{"compound": "lone tungsten adatom on otherwise adsorbate-free β-Mo2N(001)", "method": "RPBE", "remark": "the same calculation in r2SCAN+rVV10 missed its lab check on metal adatoms; the adatom is metastable, as it's lower once it enters or rearranges the surface", "energy of adsorption from the free atom (negative for stable adsorption) [eV]": -4.709}